| formula | space group | system | theory | result |
|---|---|---|---|---|
| L21 Ni₂TaGa | - | (111) face, non-spin-polarized | r²SCAN | γ_surf 2.1 J/m² |
| MgZn2Te3 | Imm2 | - | perturbation theory (r2SCAN) | AMSET input high-frequency relative permittivity 6.7 |